compound	symmetry	theory	remark	ΔHf [eV per atom]
cubic RhCoAl2 intermetallic	Fm-3m, #225	r²SCAN	-	-0.84
tetragonal CaAuIn3 intermetallic	I4mm, #107	MACE-MPA-0 (machine-learned potential)	-	-0.38
tetragonal GeTe2	P41212, #92	r2SCAN-L	-	0.01
tetragonal RhCuAl3 intermetallic	I4mm, #107	BEEF-vdW	-	-0.49
trigonal Ca6SO2Br6	P-31m, #162	rVV10	-	-2.44
TaCo	Pnma	rSCAN	doubtful: it includes the strain energy of another functional's geometry	-0.15
orthorhombic RuCuCo intermetallic	Pmm2, #25	GGA-PBEsol	-	0.22
orthorhombic lanthanum lutetium aluminum oxide LaLuAl2O6	Imm2, #44	MACE-MPA-0 (machine-learned potential)	-	-3.45
tetragonal zinc silicide Zn8Si	I4/mmm, #139	r²SCAN	-	0.12
LaAlSi2	P-3m1	r²SCAN	-	-0.56
rhombohedral iridium nickel germanide IrNi2Ge4	R-3m, #166	PET-OMat-S (machine-learned potential)	-	-0.23
Ba2Zn7Sn	P-4m2	GGA-PBEsol	-	-0.23